| Formula | Symmetry | System | Functional | Remark | Result |
|---|---|---|---|---|---|
| Cs2SrCaBr6 | Fm-3m | - | r²SCAN+rVV10 | - | volume per atom 39 Å^3/atom |
| Sr₂GeS₄ | No. 11 | - | vdW-DF2 | - | ΔHf -1.6 eV per atom |
| Heusler ScPd₂In | - | - | PBEsol+DMFT | - | largest long-lived d-shell local moment in the paramagnetic state 0.013 μB; max. instantaneous d moment 0.712 μB; mass enhancement m*/m 1.011 |
| NbVRu | No. 107 | - | HSE06 hybrid DFT | without LO-TO splitting | highest Γ-point phonon frequency 339 cm^-1 |
| W₃S₈O | No. 65 | at 4 gigapascals | r²SCAN-L | - | near-Fermi-level density of states (DOS, window half-width ≈ 0.4 eV) 0.500 states/eV per atom |
| Mg₂Co₃Ga | No. 166 | (0001)-plane biaxial strain: -2% | HSE06 hybrid DFT | - | net magnetic moment μ 1.0 μ_B/atom |
| Fe₉Ge | No. 12 | at 10 gigapascals | HISS | - | near-Fermi-level density of states (DOS, window half-width ≈ 0.2 eV) 0.325 states/eV per atom; DOS spin polarization near EF -42.12 %; maximum spin magnetic moment on a single atom 2.946 μB |
| WVSi₂ | No. 99 | - | r2SCAN meta-GGA | - | ρλ perpendicular to the c-axis 11.65 10⁻¹⁶ Ω m²; ρλ along the c-axis 47.45 10⁻¹⁶ Ω m² |
| Ca₂BiSbO₆ | No. 12 | - | DFT-LDA | - | volume per atom 14 Å^3/atom |
| TiSnPtSe6 | P312 | - | SCAN+rVV10 | - | ΔHf -0.6 eV per atom |
| ScIrGa₅ | No. 123 | - | HSE06 hybrid DFT | - | volume per atom 17 Å^3/atom |
| silver hexafluoroantimonate(V) | No. 148 | - | r2SCAN meta-GGA | doubtful: it relaxed to a cell whose proportions differ from the given one's by over 8% | Debye temperature derived from elastic moduli 142.2 K |
| Cd₂Fe₃Si | No. 166 | (0001) in-plane biaxial strain of +2.4%, no out-of-plane cell relaxation | DFT-LDA | - | near-Fermi-level density of states (DOS, window half-width ≈ 0.2 eV) 0.835 states/eV per atom; DOS spin polarization near EF -53.57 %; maximum spin magnetic moment on a single atom 1.846 μB; mean in-plane stress (negative in compression) 7.827 GPa |
| NaB₂NbO₆ | No. 148 | - | MACE-MPA-0 (machine-learned potential) | - | bulk modulus B 52 GPa |
| Zr₄CoPd | No. 123 | - | DFT (PBEsol) | - | crystallographic density Dx 7.928 g/cc; average distance from each atom to its closest neighbor 2.807 Å; length of lattice vector a 3.228 Å; c-axis length 10.66 Å; first-shell ⟨d⟩ at the Zr site 3.075 Å |
| LaIr₂Ga₂ | No. 139 | - | DFT (PBEsol) | - | lowest optical phonon frequency at Γ (imaginary shown as negative) 93.09 cm^-1 |
| Ru₂Pt₃ | No. 166 | (0001)-plane biaxial strain: +1.6% | DFT (PBEsol) | - | lowest optical phonon frequency at Γ (imaginary shown as negative) 56.93 cm^-1 |
| ordered PtSe₀.₅S₀.₅ | No. 69 | - | HSE06 hybrid DFT | - | length of lattice vector a 7.189 Å; b-axis lattice constant 7.191 Å; c-axis length 12.44 Å; crystallographic density Dx 10.35 g/cc; average distance from each atom to its closest neighbor 2.361 Å; distance from sulfur to the closest atom in its first coordination shell 2.345 Å |
| double perovskite Cs₂AgScBr₆ | - | - | AM05 | doubtful: it includes the strain energy of another functional's geometry | ΔHf -1.5 eV per atom |
| SnGe₂S₆ | No. 15 | - | DFT (PBEsol) | without LO-TO splitting | highest Γ-point phonon frequency 410 cm^-1 |
| CuAlSTe | No. 9 | (001) in-plane biaxial strain of +3%, no out-of-plane cell relaxation | DFT (PBEsol) | doubtful | εs 11 |
| wurtzite aluminum nitride | No. 186 | under +0.75% shear between [0001] and [11̄00] | MEAM (force field) | - | total energy per atom referenced to zero strain 0.127 meV per atom; shear component of the stress tensor 0.519 GPa |
| MgHgSn2P4 | I-4 | - | vdW-DF-cx | - | volume per atom 25 Å^3/atom |
| MgZn2S2Se | I-4m2 | - | r²SCAN+D3(BJ) | doubtful: it includes the strain energy of another functional's geometry | ΔHf -1.2 eV per atom |
| LiGa₂Ge | No. 123 | - | r2SCAN meta-GGA | - | bulk modulus B 57 GPa |
| RhAuCuZn | No. 47 | - | SevenNet-l3i5 (machine-learned potential) | - | volume per atom 15 Å^3/atom |
| SnGeSSe₃ | No. 156 | - | PET-OMat-S+D3(BJ) (machine-learned potential) | without LO-TO splitting | highest Γ-point phonon frequency 326 cm^-1 |
| Ta₂VMoC₄ | No. 160 | - | r2SCAN meta-GGA | - | crystallographic density Dx 11.10 g/cc; average distance from each atom to its closest neighbor 2.163 Å; length of lattice vector a 3.096 Å; c-axis length 30.10 Å; mean Ta-site bond distance (CN = 6) 2.210 Å |
| ordered Ga₀.₅Al₀.₅P | No. 166 | (0001)-plane biaxial strain: +3% | r2SCAN meta-GGA | without LO-TO splitting | highest Γ-point phonon frequency 456 cm^-1 |
| InAl₃SbAs₃ | No. 156 | (101̄0)-plane biaxial strain: +1.5% | r2SCAN meta-GGA | - | calculated energy band gap 0.7 eV |
| ScPtAs | No. 216 | - | EV93 | - | calculated energy band gap 0.0 eV |
| MgZn2S3 | P3m1 | - | r2SCAN meta-GGA | - | ΔHf -1.2 eV per atom |